Computed values

compound & system & theory & remark & formation energy (against Ir(CH2CHCHCH2)Cp(g)) [eV] & adsorption energy difference from the bare surface (positive if weaker) [eV] \\
\hline
Ir(CH2CHCHCH2)Cp adsorbed on Ir(211) precovered with 7.7 CO per nm² & 1.82 nm² cell & rev-vdW-DF2 & this method missed its lab check on clean surfaces & -2.87 & 1.59 \\